Calculated properties

densified vitreous SiO2, reaction Si-O + HF → Si-F + H-O of one molecule with one Si-O bond, at one 1.63 Å bond picked as typical, with the attacked Si bonded to 4 O, and the leaving O to 2 Si at an angle of 148° to the bond; r2SCAN+rVV10 (remark: this method missed its lab check on reaction energies; the glass is a bond-switching model); ΔG_rxn (25 °C, each gas at 1 bar): 0.80 eV; ΔG_rxn (400 °C, each gas at 1 bar): 1.37 eV; ΔG_rxn (900 °C, each gas at 1 bar): 2.11 eV
non-crystalline MgSiO3, reaction Si-O + NH3 → Si-NH2 + H-O of one molecule with one Si-O bond, at one 1.65 Å bond picked for a low transition state, with the attacked Si bonded to 4 O, and the leaving O to 1 Si and 2 Mg at angles of 93° and 113° to the bond; r2SCAN+rVV10 (remark: this method missed its lab check on reaction energies; a learned potential made the glass; other bonds change too; the search is unsure in glasses with a metal); ΔG_rxn (25 °C, each gas at 1 bar): 0.95 eV; ΔG_rxn (400 °C, each gas at 1 bar): 1.59 eV; ΔG_rxn (900 °C, each gas at 1 bar): 2.39 eV
non-crystalline GeS2, reaction Ge-S + HF → Ge-F + H-S of one molecule with one Ge-S bond, at one 2.25 Å bond picked for a low transition state, with the attacked Ge bonded to 4 S, and the leaving S to 2 Ge at an angle of 104° to the bond; r2SCAN+rVV10 (remark: this method missed its lab check on reaction energies; a learned potential made the glass; other bonds change too; includes a lasting rearrangement of the glass); ΔG_rxn (25 °C, each gas at 1 bar): -0.15 eV; ΔG_rxn (400 °C, each gas at 1 bar): 0.42 eV; ΔG_rxn (900 °C, each gas at 1 bar): 1.15 eV
amorphous SiBCN with 8 at.% H (Si28B24N54C8H10 model), reaction B-C + HF → B-F + H-C of one molecule with one B-C bond, at one 1.55 Å bond picked for a low transition state, with the attacked B bonded to 2 N and 1 C, and the leaving C to 3 B and 1 Si at angles of 93°, 99° and 105° to the bond; r2SCAN+rVV10 (remark: this method missed its lab check on reaction energies; the glass is a bond-switching model; this glass's gap and easiest reactions may be those of defects); ΔG_rxn (25 °C, each gas at 1 bar): -0.12 eV; ΔG_rxn (400 °C, each gas at 1 bar): 0.47 eV; ΔG_rxn (900 °C, each gas at 1 bar): 1.23 eV